First-principles data

compound; symmetry; system; experimental value; method; result
ruthenium silicide RuSi; P6_3/mmc, no. 194; wurtzite-type initial configuration; RuSi (phase not stated): formation enthalpy = -84.5 kJ/mol (298 K); SCAN; enthalpy of formation 0.01 eV/atom
Co-Pd compound CoPd; C2/m, no. 12; (100)-plane biaxial strain: +1%; -; r²SCAN; atomic volume 13.3 Å³ per atom